Compound; Space group; System; Functional; Remark; Result
gas-phase reaction SeH(OiPr) → SeH(OH) + propene; -; -; transition-state theory on PBE0-D3(BJ); not checked against measurements; "log10 of the high-pressure rate constant in s⁻¹ (200 °C) -11.1; log10 of the high-pressure rate constant in s⁻¹ (300 °C) -6.8; log10 of the high-pressure rate constant in s⁻¹ (400 °C) -3.7"
gas-phase dissociation of the weakly bound complex C2F5CH2OH⁻ into CF3CFCH2OH and F⁻; -; parent molecule: 2,2,3,3,3-pentafluoro-1-propanol; ωB97M-V//ωB97X-D3(BJ); not checked against measurements; dissociation energy at 0 K 1.95 eV
clean W(110) surface; -; "tetrakis(dimethylamido)hafnium adsorbed on a full inhibitor layer of ethanol (bound by EtOH → C2H5O* + ½ H2; 6.7 per nm²), surface cell area 1.48 nm²"; r2SCAN+rVV10; -; "shortest distance from the molecule's Hf to an inhibitor's H 3.27 Å; height of the precursor's Hf above the undisturbed layer's top heavy atom 3.2 Å; net Bader charge of the adsorbed molecule 0.02 e"
Ti (titanium); P6_3/mmc; N_i migration, ∥ [001] (fastest axis), P_NH3 = P_H2 = 1 bar, dilute behavior assumed, formation of compound phases excluded; r2SCAN + harmonic transition-state theory; "this method missed its lab check on diffusivities; beyond the dilute limit, so only a formal value"; "log10 of the permeability in atoms/(m s) (100 °C) 38.8; log10 of the permeability in atoms/(m s) (400 °C) 32.2; log10 of the permeability in atoms/(m s) (800 °C) 29.4"